Calculated properties

PBEsol gives Sr3BaPBr5 in Imm2 a cell volume per atom of 34 Å³/atom.
HSE03 predicts that Zr3N2S in P63/mmc has a DOS near EF (about ±0.4 eV) of 0.255 states/eV per atom.